DFT (PBE) gives rhombohedral Li2NbBiO6 [No. 148] an effective mass of electrons of 0.67 m0. DFT-LDA gives Zn4SSe2Te [P3m1] an effective mass of electrons of 0.11 m0. r2SCAN+D3(BJ) gives ReO3-type AlF3 (+2% biaxial strain in the (001) plane, other dimensions held) an effective mass of electrons of 0.55 m0. GLLB-SC gives trigonal ordered AlP0.5As0.5 [No. 156] (remark: doubtful: the result may have an error that comes from the set-up or the analysis) an effective mass of electrons of 0.40 m0. DFT-LDA gives Pb2AlNbO6 [P4/mmm] (+1.5% biaxial strain in the (001) plane) (remark: doubtful) an effective mass of electrons of 0.41 m0. DFT-LDA gives cubic CsPbBr3 (at 0.5 GPa) an effective mass of electrons of 0.20 m0. DFT (PBEsol) gives trigonal Pb2MgSe2Te [No. 164] (+2.4% uniaxial strain along [0001], other dimensions held) an effective mass of electrons of 0.21 m0. DFT (PBE) predicts that tetragonal HfTiSi2O8 [No. 119] (on the lattice of HfZrSi2O8) (remark: doubtful) has an effective mass of electrons of 3.84 m0. DFT-LDA predicts that SiP2O7 [P63/m] has an effective mass of electrons of 0.70 m0. SCAN gives a sheet of TiPt2S2Se4 (+1% uniaxial strain along a shortest lattice vector) (remark: doubtful) an effective mass of electrons of 1.13 m0. PBE+D3(BJ) gives trigonal WMoS3Se [No. 156] (-1.5% uniaxial strain along [1-100]) (remark: doubtful) an effective mass of electrons of 0.64 m0. DFT (PBEsol) gives alpha-HAlO2 an effective mass of electrons of 0.39 m0. r2SCAN meta-GGA predicts that ilmenite-type MgSnO3 has an effective mass of electrons of 0.33 m0. DFT-LDA predicts that tetragonal ordered Mg0.4Zn0.6O [No. 119] (-1.5% uniaxial strain along [001]) has an effective mass of electrons of 0.23 m0. WC predicts that SiO2 [P6222] has an effective mass of electrons of 0.68 m0. As measured, SiO2 (amorphous) has an electron mass of 0.5 m_e (film, tunnelling effective mass, thermally grown thin oxide, Fowler-Nordheim tunnelling). PBE+D3(BJ) predicts that trigonal Hf2ZrS6 [No. 164] has an effective mass of electrons of 0.60 m0.